Calculations on Na$_{2}$TeI$_{6}$ in P$\bar{3}$1m, No. 162 (on the lattice of Ag2TeI6) with optB88-vdW (remark: without LO-TO splitting) yield a highest phonon wavenumber at q = 0 (without LO–TO splitting) of 194 cm^-1.